First-principles data

Formula; Space group; Method; Volume per atom [Å3/atom]
intermetallic ScPt5; P-62m, #189; r²SCAN; 15.8
scandium vanadium boride (ScV2B6); P6/mmm, #191; r²SCAN; 8.5
LaPtSn2; Cmcm; r²SCAN; 24.9
radium nickel protactinium oxide (Ra2NiPaO6); Fm-3m, #225; r2SCAN+U; 15.1
Tl3CrF6; P21/c; r2SCAN+U; 18.1
ZrCo4In; F-43m; r²SCAN; 14.0
copper beryllium fluoride (CuBe2F6); C2/c, #15; r2SCAN+U; 11.0
LaPd3Al2; Cmcm; r²SCAN; 18.9
intermetallic Y3Al2Sn4; C2/m, #12; r²SCAN; 25.5
GdTlPo2; R-3m; r2SCAN+rVV10; 36.6
intermetallic Mg2ZrRh; I4/mmm, #139; r²SCAN; 19.5
LiFeGeO4; Imma, #74; r2SCAN+U; 10.2
strontium iridium indium germanide (SrIr4In2Ge4); I-42m, #121; r²SCAN; 19.2
rubidium protactinium uranium sulfide (Rb3Pa3US8); R-3m, #166; r2SCAN+rVV10; 29.1
strontium nickel oxide (Sr4Ni3O9); P321, #150; r2SCAN+U; 12.5
FeP2O7; P-1, #2; r2SCAN+U; 12.9
Ba2Pd6SbTe; C2/m, #12; r²SCAN; 24.1
potassium technetium chloride (KTc2Cl11); P-1, #2; r2SCAN+rVV10; 24.4
LaH2I; P-3m1, #164; r2SCAN+rVV10; 20.8
sodium calcium hafnium sulfide (Na2CaHfS4); P2/m, #10; r²SCAN; 21.5
La6Rh2IrN; R3; r²SCAN; 27.8
intermetallic Ti5Co4Al; P4/mmm, #123; r²SCAN; 13.9
intermetallic V12Zn3Al; Pmmm, #47; r²SCAN; 13.8
Sc4SnSbTe2; P2/m, #10; r2SCAN+rVV10; 25.3
zirconium titanium carbide (Zr2TiC3); P-3m1, #164; r²SCAN; 12.1
C15H15N3OS; P-1, #2; r2SCAN+rVV10; 9.4
Rb2PbGe2S6; C2/c, #15; r2SCAN+rVV10; 28.0
intermetallic Ni8Pd6Cu; P-1, #2; r²SCAN; 12.6
barium copper iridium oxide (Ba2CuIrO6); I4/mmm, #139; r2SCAN+U; 13.3
Y3AgAu2; P4/mmm; r²SCAN; 23.3
lanthanum palladium indium silicide (La2Pd4InSi3); P-4m2, #115; r²SCAN; 19.4
cobalt zinc arsenide (CoZnAs); P4/nmm, #129; r²SCAN; 14.1